| Formula | Case | Theory | Remark | Result |
|---|---|---|---|---|
| Pca2_1 HfO2:(La,Gd) with 3.12% La and 3.12% Gd on the cation sublattice and 1.56% charge-compensating V_O on the O sublattice | cell and ions relaxed to zero stress, single Hf30LaGdO63 SQS cell, single-domain state, 1 along the long axis, 3 along P measured from the fluorite phase | DFT-PBEsol | not checked against measurements | piezoelectric charge constant d33 -2.5 pm/V; piezoelectric charge constant d31 -2.1 pm/V; piezoelectric charge constant d32 -2.5 pm/V; piezoelectric charge constant d15 -2.5 pm/V; piezoelectric charge constant d24 7.3 pm/V; d33,f (clamped film, along c) -3.98 pm/V |
| wurtzite-type AlN with La substituting 16.7% of the cations in c-axis-oriented columns | Al40La8N48 periodic cell, no epitaxial constraint, relaxed lattice, free of domain walls | DFT-r2SCAN | the same calculation in r2SCAN+rVV10 missed its lab check | piezoelectric charge constant d33 3.3 pm/V; piezoelectric charge constant d31 -1.9 pm/V; piezoelectric charge constant d15 -6.2 pm/V; d33,f (clamped film, along c) 2.38 pm/V |
| polar orthorhombic (Pca21) Hf0.5Zr0.5O2 with Ge on 3.12% of the cation sites and uncompensated vacancies on 1.56% of the O sites | stress-free, one quasi-random Zr16Hf15GeO63 cell, single domain, axis 1 the long one and 3 along the polarization as counted from fluorite | DFT (LDA) | not checked against measurements | piezoelectric charge constant d33 -3.2 pm/V; piezoelectric charge constant d31 -1.0 pm/V; piezoelectric charge constant d32 -2.6 pm/V; piezoelectric charge constant d15 -3.6 pm/V; piezoelectric charge constant d24 8.4 pm/V; d33,f (clamped film, along c) -4.44 pm/V |
| wurtzite Al0.75Sc0.25N with substitutional Mg on 6.25% of cations, charge-compensated by N vacancies on 2.08% of the N sublattice | zero pressure, one Al33Sc12Mg3N47 SQS, single-domain state | DFT-PBEsol | the same calculation in r2SCAN+rVV10 missed its lab check | piezoelectric charge constant d33 23.2 pm/V; piezoelectric charge constant d31 -8.2 pm/V; piezoelectric charge constant d15 -3.0 pm/V; d33,f (clamped film, along c) 13.15 pm/V |
| Pca2_1 ZrO2:(Ga,Sc) with 3.12% Ga and 3.12% Sc on the cation sublattice and 1.56% charge-compensating V_O on the O sublattice | cell and ions relaxed to zero stress, single Zr30GaScO63 SQS cell, single-domain state, 1 along the long axis, 3 along P measured from the fluorite phase | DFT (LDA) | not checked against measurements | piezoelectric charge constant d33 -2.8 pm/V; piezoelectric charge constant d31 0.5 pm/V; piezoelectric charge constant d32 -3.3 pm/V; piezoelectric charge constant d15 -1.4 pm/V; piezoelectric charge constant d24 11.6 pm/V; d33,f (clamped film, along c) -3.81 pm/V |
| Nd-doped wurtzite GaN with Nd on 8.33% of cation sites | zero pressure, one Ga44Nd4N48 SQS, single-domain state | DFT-PBEsol | the same calculation in r2SCAN+rVV10 missed its lab check | piezoelectric charge constant d33 4.5 pm/V; piezoelectric charge constant d31 -2.2 pm/V; piezoelectric charge constant d15 -4.0 pm/V; d33,f (clamped film, along c) 3.07 pm/V |
| wurtzite GaN with Zn on 25% of the cation sites and W on 8.33% of the cation sites | stress-free, one quasi-random Ga32Zn12W4N48 cell, single domain | DFT-r2SCAN | the same calculation in r2SCAN+rVV10 missed its lab check; the gap is narrow, which makes responses unsure | piezoelectric charge constant d33 2.8 pm/V; piezoelectric charge constant d31 -1.3 pm/V; piezoelectric charge constant d15 -2.5 pm/V; d33,f (clamped film, along c) 2.08 pm/V |
| Ca-doped wurtzite ZnS with Ca on 16.7% of cation sites | zero pressure, one Zn40Ca8S48 SQS, single-domain state | DFT-r2SCAN | not checked against measurements; uncertain, as one strain is very soft; functionals disagree widely | piezoelectric charge constant d33 14.6 pm/V |
| Sc-doped wurtzite AlN with Sc on 12.5% of cation sites | zero pressure, one Al42Sc6N48 SQS, single-domain state | DFT-HSE06 | - | piezoelectric charge constant d33 8.8 pm/V; piezoelectric charge constant d31 -3.4 pm/V; piezoelectric charge constant d15 -2.6 pm/V; d33,f (clamped film, along c) 6.09 pm/V |
| Sc-doped wurtzite AlN with Sc on 27.1% of cation sites | zero pressure, one Al35Sc13N48 SQS, single-domain state | DFT (LDA) | - | piezoelectric charge constant d33 20.7 pm/V; piezoelectric charge constant d31 -7.6 pm/V; piezoelectric charge constant d15 -2.8 pm/V; d33,f (clamped film, along c) 11.22 pm/V |
| calcium- and titanium-codoped wurtzite AlN, with 25% and 25% of cation sites occupied, respectively | zero pressure, one Al24Ca12Ti12N48 SQS, single-domain state | DFT-PBEsol | the same calculation in r2SCAN+rVV10 missed its lab check | piezoelectric charge constant d33 21.5 pm/V; piezoelectric charge constant d31 -8.2 pm/V; piezoelectric charge constant d15 -4.0 pm/V; d33,f (clamped film, along c) 10.95 pm/V |
| zinc- and germanium-codoped wurtzite AlN, with 25% and 25% of cation sites occupied, respectively | zero pressure, one Al24Zn12Ge12N48 SQS, single-domain state | DFT-r2SCAN | the same calculation in r2SCAN+rVV10 missed its lab check | piezoelectric charge constant d33 3.2 pm/V; piezoelectric charge constant d31 -1.5 pm/V; piezoelectric charge constant d15 -3.0 pm/V; d33,f (clamped film, along c) 2.39 pm/V |